First-principles data

wurtzite AlN with B on 20.8% of the cation sites, stress-free, one quasi-random Al38B10N48 cell | r2SCAN+rVV10 | average Born effective charge of Al perpendicular to the c axis 2.54 e | mean Z*zz of Al (z ∥ c) 2.73 e | average Born effective charge of B perpendicular to the c axis 2.29 e | mean Z*zz of B (z ∥ c) 2.29 e | average Born effective charge of N perpendicular to the c axis -2.49 e | mean Z*zz of N (z ∥ c) -2.64 e
polar orthorhombic ZrO2 (space group 29) with a cation-site Ti fraction of 6.25%, (111) thin film, in-plane biaxial strain +2%, one Zr30Ti2O64 quasirandom supercell, homogeneous ferroelectric switching along the polar/spacer layer-exchange path | GGA-PBEsol (remark: the same calculation in r2SCAN+rVV10 missed its lab check; real films switch at far lower fields) | intrinsic coercive field for forward switching, from the steepest slope of the energy path 6.4 MV/cm | Ec,int from the path's maximum slope, backward direction 6.5 MV/cm
hexagonal GaN, B_Ga-F_N pair, charge 0, C3v symmetry, local vibrational mode: the highest of 5 | PBEsol at r2SCAN's lattice | harmonic vibrational frequency 905 cm⁻¹
beta-Si3N4, C_N-C_N pair, charge -1, spin 1/2, on the N site with 3 Si at a mean 1.73 Å and the N site with 3 Si at a mean 1.73 Å, about C3h symmetry, nucleus: Si with 4 N at 1.73 to 1.74 Å, 4.35 Å from the atom with the most spin, mean of 6 alike | PBEsol on HSE06 geometries (remark: this charge is never the stable one; the isotropic part lacks core polarization) | A_iso(²⁹Si) -1.63 MHz | anisotropic ²⁹Si hyperfine constant b (A∥ = a + 2b) -0.18 MHz
gas-phase silylation reaction AlCl3 + SiH4 → Al(SiH3)Cl2 + HCl | transition-state theory with Eckart tunneling on r2SCAN-D4//ωB97X-D3(BJ) (remark: not checked against measurements) | decadic logarithm of the reaction rate constant in cm³ per molecule per second at 100 °C in the high-pressure limit -31.7 | decadic logarithm of the reaction rate constant in cm³ per molecule per second at 200 °C in the high-pressure limit -27.6 | decadic logarithm of the reaction rate constant in cm³ per molecule per second at 300 °C in the high-pressure limit -24.9 | decadic logarithm of the reaction rate constant in cm³ per molecule per second at 400 °C in the high-pressure limit -22.9
gas-phase reaction SnMe3Cl → SnMe2Cl + Me | a collision-limit estimate on ωB97M(2)//PBE0-D3(BJ) (remark: not checked against measurements) | log10 of the upper limit to the high-pressure-limit rate constant (s⁻¹) at 200 °C -14.0 | log10 of the upper limit to the high-pressure-limit rate constant (s⁻¹) at 300 °C -8.3 | log10 of the upper limit to the high-pressure-limit rate constant (s⁻¹) at 400 °C -4.3
the gas-phase dissociative electron attachment e⁻ + WF5(SH) → WF4(SH) + F⁻ | ωB97M-V//ωB97X-D3(BJ) (remark: not checked against measurements) | thermochemical reaction threshold ΔE(0 K) 0.72 eV
bare ruthenium(0001), reaction [C3H8N]* + HfCp(NMe2)3 → NMe2* + [C3H8N]Hf(C5H5)(NMe2)2* (HfCp(NMe2)3 = (cyclopentadienyl)tris(dimethylamido)hafnium) at a full inhibitor layer of trimethylamine (bound by NMe3 → C3H8N* + ½ H2; 3.2 per nm²), supercell area of 1.57 nm² | r2SCAN+rVV10 (remark: not checked against measurements) | ΔE, separated reactants → adsorbed products 0.61 eV
amorphous mixed oxide of indium, gallium and zinc in the atomic proportions 4:2:3, O atom (neighbours Zn at 1.87 Å (which has 4 O), In at 2.06 Å (5 O), In at 2.08 Å (6 O)), no defects, quench #2, broadening = 1 eV, energy calibrated to expt. ZnO peak | r2SCAN with a full core hole (remark: such values missed their lab check; a learned potential made the glass) | O K-edge absorption onset at a cross section of 0.25 Mb 531.23 eV | O K-edge absorption centroid position in the 528–548 eV window 538.52 eV | O K-edge XAS peak position (1st of 3 peaks) 532.9 eV | O K-edge absorption peak energy (2nd of 3 peaks) 537.5 eV | E_peak (O K-edge absorption, peak 3 of 3) 544.6 eV
a free-standing (-101) film of 8 cation layers cut from monoclinic (P21/c) HfO2, with 1 × (O replaced by 2 F) on each face per 35 Å² cell | r2SCAN+rVV10 (remark: not checked against measurements) | average Bader charge per cation in cation layer 1 from each surface, both sides averaged 2.67 e | average Bader charge per cation in cation layer 2 from each surface, both sides averaged 2.66 e | average Bader charge per cation in cation layer 3 from each surface, both sides averaged 2.65 e | average Bader charge per cation in cation layer 4 from each surface, both sides averaged 2.65 e
surface reaction WO(ads) → W(ads) + O(ads) on Si-terminated t-WSi2(112), t = tetragonal | harmonic transition-state theory on rev-vdW-DF2 (remark: this method missed its lab check on barriers; the saddle has no imaginary mode on a rigid slab; a much lower path may exist) | log10 of the forward rate constant in s⁻¹ at 200 °C -5.1 | log10 of the forward rate constant in s⁻¹ at 300 °C -2.1 | log10 of the forward rate constant in s⁻¹ at 400 °C 0.1
the aqueous oxidation of the Si-Si bond of SiH(GeH3)(SiH3)-SiH3 (a cluster model of SiGe) by peracetic acid, 3 further explicit waters, etchant at 1 mol/L, one-step oxidation | ωB97M-V/SMD//B3LYP-D4 (remark: this method missed its lab check) | relative Gibbs energy of the pre-reactive complex (25 °C, separated reactants as zero) 23.0 kJ mol⁻¹ | Gibbs energy of the transition state relative to the separated reactants (2 Si-O bonds form, Si-Si breaks, O-O breaks and 4 H transfers, 25 °C) 114.3 kJ/mol | Gibbs free energy of the product complex relative to the separated reactants at 25 °C -457.6 kJ mol⁻¹
amorphous In-Ga-Zn oxide (In:Ga:Zn = 5:1:3), Zn atom (bonded to 5 O; 3.21 Å from the defect) at interstitial H (charge +1; as a hydroxyl; nearest metals Zn at 2.6 Å, In at 2.8 Å, Zn at 2.8 Å, In at 2.9 Å and Ga at 3.0 Å) | r2SCAN meta-GGA (remark: such values missed their lab check; a learned potential made the glass; includes a lasting rearrangement of the glass) | ⁶⁷Zn quadrupolar coupling constant C_Q 16.2 MHz | η (EFG) 0.36
H-terminated Si(100)-(2×1) (one H per dimer atom), C atom (in C6H18N3Zr; bonded to 3 H and N; one of 6 alike) of the adsorbed product of the step Si-H* + Zr(NMe2)4 → Si-Zr(NMe2)3* + HNMe2, coverage 0.85 × 10¹⁴ cm⁻² | PBEsol ΔSCF on r2SCAN+rVV10 geometries (remark: not checked against measurements; the product may have lower forms) | ΔEb(C 1s) vs. gas-phase Zr[N(CH3)2]4 (C bonded to 3 H and N) -0.03 eV
the reaction cyclo[CH2CH2CH2CH2CHCH]* → cyclo[CH2CH2CH2CHCHCH]* + H* on W(110) | r2SCAN+rVV10//rev-vdW-DF2 (remark: not checked against measurements) | ΔrE for separately adsorbed species -0.61 eV
δ-YH2 (space group Fm-3m), r2SCAN structure | PBEsol + Boltzmann transport with a constant mean free path (remark: the same calculation in r2SCAN missed its lab check) | ordinary Hall coefficient for ωcτ ≪ 1 at 295 K (RH < 0 for electrons) 0.128 ×10⁻¹⁰ m³/C